| crystal | symmetry | system | method | remark | result |
|---|---|---|---|---|---|
| γ-gallium selenide | R3m | Sc-for-Ga substitution (ScGa) (site 2 of 2), sublattice concentration 1/14 | r2SCAN | doubtful: it includes the strain energy of another functional's geometry | substitution energy E_sub -1.05 eV |
| Cd5Rb2As4 | Cmcm | neutral Cd-site vacancy (VCd) (site 1 of 3), 44-atom supercell | OFR2 | - | calculated occupied-unoccupied gap 0.000 eV |
| Al4Ni5Zr | P4/mmm | - | PET-OMat-S (machine-learned potential) | - | atomic volume 12.8 A^3/atom |
| TiSTe | P2/m | nanosheet, 1 monolayer | r2SCAN+D3(BJ) | - | calculated energy band gap 0.00 eV |
| Fe11Si5 | Pm-3m | - | LDA | - | DOS within ~0.4 eV of E_F 0.818 states/eV per atom; maximum site-projected spin moment 2.702 μ_B |
| InRuBa2O6 | Fm-3m | - | PBEsol | not the ground state | maximum site-projected spin moment 1.617 μ_B |
| CuIr4Y2P3 | P-4m2 | neutral Y-site vacancy (VY), 40-atom supercell | r2SCAN | - | DOS within ~0.4 eV of E_F 0.303 states/eV per atom |
| potassium manganese chloride (KMnCl3) | P4/mbm | - | SCAN+rVV10 | not the ground state | calculated energy band gap 2.47 eV |
| Cd3Pb4Te3Se4 | Cm | - | SevenNet-l3i5 (machine-learned potential) | - | largest normal-mode wavenumber at the simulation cell's Brillouin-zone center 157.8 cm^-1 |
| RhCo5Ni | R3m | - | r2SCAN | - | net magnetization 1.53 Bohr magnetons per atom |
| Nb5Ge | Cmmm | neutral Ge-site vacancy (VGe), germanium-rich, 24 atoms/cell | PBEsol | - | formation energy 3.44 eV |
| PtSn2Se6 | P-31m | - | optB88-vdW | - | hole effective mass (harmonic mean over directions) 0.198 m0; Voigt–Reuss–Hill shear modulus 17.88 GPa; E_Hill 45.34 GPa; single-crystal elastic constant C11 110.2 GPa; single-crystal elastic constant C12 26.64 GPa |
| Pt2AuCu | P63/mmc | - | PET-MAD-S 1.6 (machine-learned potential) | - | Voigt–Reuss–Hill shear modulus 61.12 GPa; E_Hill 166.1 GPa; single-crystal elastic constant C11 319.9 GPa; single-crystal elastic constant C12 152.9 GPa; single-crystal elastic constant C13 141.3 GPa; single-crystal elastic constant C33 266.7 GPa |
| MoCu2Cl6 | R-3 | nanosheet, 1 monolayer | MS-B86bl | - | net magnetization 0.22 Bohr magnetons per atom |
| Cu3Ag(110) slab | P4/mmm | film thickness 7.6 Å | HSE06 | - | calculated energy band gap 0.00 eV |
| Cu3Ca2 | P-3m1 | - | PET-MAD-S 1.6 (machine-learned potential) | - | bulk modulus 39 GPa |
| tetragonal InKRb2F6 | - | Ge-for-In substitution (GeIn), sublattice concentration 1/4 | HSE06 | doubtful: it includes the strain energy of another functional's geometry | substitution energy E_sub 2.38 eV |
| GaBP2(11-20) slab | P3m1 | film thickness 7.0 Å | HSE06 | - | calculated energy band gap 1.86 eV |
| CrTa2B2 | P4/mbm | - | rMS-RPBEl | - | DOS within ~0.4 eV of E_F 0.277 states/eV per atom |
| InSb3Se2Te4 | Pm | - | HLE17 | - | calculated energy band gap 0.55 eV |
| CrBaS3(10-10) slab | P6_3/mmc | film thickness 22.8 Å | PBEsol | - | net magnetization 0.36 Bohr magnetons per atom |
| YSrSe2F(101) slab | P4/nmm | film thickness 7.8 Å | HSE06 | - | calculated lowest direct band-gap energy E_dir 2.175 eV |
| silver tetracyanoborate (AgBC4N4) | P-43m | Cl-for-C substitution (ClC), 3.57% Cl doping | HSE06 | - | lattice parameter a 5.786 Å; average distance from the dopant site to its nearest neighbor 1.625 Å; volume change per atom -0.068 % |
| Y2HfP3 | P-3m1 | Er substituting for Y, 1 in 8 | MS-B86bl | - | DOS within ~0.4 eV of E_F 0.361 states/eV per atom; spin polarisation of the electronic states near the Fermi level -37.07 %; cell spin magnetic moment 2.74 μ_B; maximum site-projected spin moment 2.701 μ_B |